Calculated properties

Formula  Space group  System  Theory  Remark  Formation energy [eV]
La2Rh3Al  No. 166  neutral Al antisite on the Rh site (AlRh), 24-atom supercell, elemental reference states  GGA-PBEsol  -  1.1
In6GaBi  No. 123  neutral Bi antisite on the Ga site (BiGa), 32-atom supercell, elemental reference states  HSE06  doubtful: it includes the strain energy of another functional's geometry  0.3
HgZnSeTe  No. 6  neutral vacant Te site (VTe) (next to 2 Hg and 2 Zn), 24-atom supercell, elemental reference states  LDA  doubtful: it includes the strain energy of another functional's geometry  3.3
AgInS2  No. 160  neutral vacant S site (VS) (6-fold site), 28-atom supercell, elemental reference states  LDA  doubtful: it includes the strain energy of another functional's geometry  2.0